Computed values

Crystal	Space group	Functional	Remark	Energy of mixing from Ag2ZnSiS2Se2 and Ag2ZnSiS2Te2 in the Fmm2 structure [meV/atom]
Ag₂ZnSiS₂TeSe	Cm	rev-vdW-DF2	doubtful: it includes the strain energy of another functional's geometry	-2.741